According to r2SCAN+rVV10, a loss peak (mostly the Si-H stretch of SiH2 bonded to Cl and Ge) in the infrared difference spectrum (after less before, reacting groups only, field normal to the surface, 20 cm-1 line width) of the step SiH2Cl* → SiH* + HCl(g) (at two bonded surface atoms (Ge-SiH2Cl and Ge-H)) on otherwise hydrogen-terminated Si(110) surface (1.3 nm² supercell) (remark: not checked against measurements; this method's intensities are noisy on Si and Ge, and weak ones by twofold or more; the product may have lower forms) has a lost infrared intensity, normalised to one cell and quoted for a single line of matching height of 4.3 km/mol.
At the r2SCAN+rVV10 level, a loss peak (mostly the O-H stretch of OH bonded to Si) in the infrared difference spectrum (after less before, reacting groups only, field normal to the surface, 20 cm-1 line width) of the step O-H* + SiMe3Cl → O-SiMe2Cl* + CH4 on α-cristobalite SiO2(101) with 4.9 single silanols per nm² (1.6 nm² cell) (remark: not checked against measurements; the product may have lower forms) shows a lost infrared intensity, normalised to one cell and quoted for a single line of matching height of 1.8 km/mol.